[harmonic transition-state theory on optB88-vdW//rev-vdW-DF2] CHCC* decomposition to CH* + C2* on an Si-terminated IrSi(011) slab with axes labelled so that b < a < c (remark: the same calculation in rev-vdW-DF2 missed its lab check on barriers): log10 of the forward rate constant in s⁻¹ (200 °C) = -2.6, log10 of the forward rate constant in s⁻¹ (300 °C) = 0.1, log10 of the forward rate constant in s⁻¹ (400 °C) = 2.0, log10 of the backward rate constant in s⁻¹ (300 °C, per site at unit coverages) = 7.3
[LAK ΔSCF on r²SCAN geometries] am-InGaZnO4, Zn atom (neighbours O at 1.99, 2.01, 2.08 and 2.08 Å; nearest metal Ga at 2.86 Å; 2.27 Å from the defect) at an O vacancy (charge +2; the missing O was bonded to 1 Ga and 2 Zn; nearest metals Zn at 2.3 Å, Zn at 3.0 Å, Ga at 3.4 Å, Zn at 3.5 Å and Ga at 3.6 Å) (remark: not checked against measurements; a learned potential made the glass; includes a lasting rearrangement of the glass; without the cell's charged background, about 0.2 eV higher per unit of positive charge): core-level Zn 2p binding-energy shift (relative to its element's mean in the defect-free film) = 0.99 eV
[r²SCAN+rVV10 on rescaled rev-vdW-DF2 geometries] C adsorbed on Ir(111), C areal density 1.7 nm⁻², minimum-energy site (remark: the same calculation in rev-vdW-DF2 missed its lab check on pure metals): adsorption energy (C taken from gaseous CH4 minus 2 H2, negative if exothermic) = 1.60 eV
[DFT-PBEsol] GaN (wurtzite), Ca content 25% and Si content 25% of cation sites, 0 GPa, Ga24Ca12Si12N48 quasirandom supercell, single configuration, one polar domain (remark: the same calculation in r2SCAN+rVV10 missed its lab check): piezoelectric constant d33 = 8.1 pm/V, piezoelectric constant d31 = -3.4 pm/V, piezoelectric constant d15 = -3.0 pm/V, piezoelectric constant d33,f of a clamped film (along c) = 5.20 pm/V
[r²SCAN+rVV10] Pca2₁ ZrO2 with Ge on 12.5% of cation sites, the dopants filling neighbouring cation planes one after another along a, stress-free Zr28Ge4O64 supercell, lowest-barrier unconstrained polarization reversal pathway found in 32 f.u. (remark: not checked against measurements): switching barrier = 14.6 meV per formula unit
[optB88-vdW//rev-vdW-DF2] reaction Co(CO)3(NO)(g) + 6 SiH2Cl2(g) → CoSi2(s) + 4 SiHCl3(g) + 3 CO(g) + 4 H2(g) + NO(g) (remark: this method missed its lab check, putting depositions too far uphill): electronic reaction energy = 2.18 eV, reaction free energy with each gas at 1 bar (200 °C) = -0.83 eV, reaction free energy with each gas at 1 bar (300 °C) = -1.38 eV, reaction free energy with each gas at 1 bar (400 °C) = -1.93 eV
[r²SCAN+rVV10] Ge(100)-(2×1), with one OH and one H on each dimer, and every OH on the same side of the row, band of the Ge-O stretch of OH bonded to Ge (2 modes per cell) at the reacting site before the step O-H* + HfCl4 → O-HfCl3* + HCl, 1.3 nm² cell: harmonic wavenumber of the band's lowest mode = 644 cm-1, harmonic wavenumber of the band's highest mode = 654 cm-1
[ωB97M-V//ωB97X-D3(BJ)] gas-phase dissociative ionization e⁻ + Si(OMe)3(OiPr) → Si(OMe)3⁺ + OiPr + 2 e⁻ (remark: not checked against measurements): thermochemical threshold energy at 0 K = 11.42 eV
[r²SCAN on r²SCAN+rVV10 geometries] a-HfO2 functionalized with OH at 6.7 groups/nm², C atom (bonded to 3 H and N; one of 2 alike) of intact adsorbed SiMe3(NMe2), coverage = 0.84/nm2 (remark: one small patch, and a learned potential made the glass): Bader charge of C (ground state) = 0.32 e, Bader charge of C (with the core hole, counting its charge) = -0.79 e, adsorbate's gain of Bader electrons with the core hole (which overstates the charge transfer) = 0.11, range of the initial-state C 1s shifts over the like atoms (highest less lowest) = 0.13 eV
[ωB97X-D3(BJ)] intermediate of the gas-phase ligand exchange Ti(N(CH3)2)2Cl2 + AlH3 → TiH(N(CH3)2)Cl2 + AlH2(N(CH3)2), spin singlet, original and newly formed bonds coexisting: entropy at 298 K and 1 bar relative to the separated reactants = -179.3 J/(mol K), Ti-Al distance (additional bond between the two reactants) = 2.81 Å, Ti-Al Mayer bond order (additional bond between the two reactants) = 0.23, total Hirshfeld charge on the first reactant's atoms = 0.11 e
[rev-vdW-DF2] SiCl3I adsorbed on Ru/Si-terminated CsCl-type RuSi(110): shortest bond from adsorbate I to surface Ru = 2.79 Å, longest Cl-Si bond length within the adsorbate = 2.05 Å, Si-I bond length within the adsorbate = 2.50 Å
[ωB97M(2)//PBE0-D3(BJ)] gas-phase reaction TiF3(OH) → TiF3 + OH (remark: not checked against measurements): bond dissociation enthalpy at 298 K = 445.6 kJ/mol
[DFT-PBEsol] Ta [Im-3m, No. 229], N atoms dispersed at random in the lattice interstices, c = 12.0/100 per lattice site: density of states at the Fermi level = 0.86 states/(eV atom)
[DFT-r2SCAN] ZnO (zinc oxide), nearest-neighbor Sn(Zn)–Mg(Zn) pair, in the q = +2 charge state: Bader charge of Zn (one atom 3.6 Å from the defect's centre) = 1.28 e, Bader charge of Zn (one atom 3.9 Å from the defect's centre) = 1.27 e, Bader charge of Zn (mean over 2 atoms 4.3 Å from the defect's centre) = 1.28 e, Bader charge of O (one atom 4.5 Å from the defect's centre) = -1.28 e, Bader charge of Zn (mean over 2 atoms 4.6 Å from the defect's centre) = 1.27 e
[ωB97X-D3(BJ)] gaseous SiF3I⁻, doublet, anion of: trifluoroiodosilane: largest F-Si-I angle = 157 degrees
[r²SCAN+rVV10] coherent rutile TiO2/ZrO2 multilayer with periodic (001) stacking, 1 and 1 cation planes in turn, stress-free, space group Cmc21 (remark: not checked against measurements): effective coordination number of Ti = 4.9, largest displacement of Ti from its ideal site = 0.24 Å, largest displacement of O from its ideal site = 0.08 Å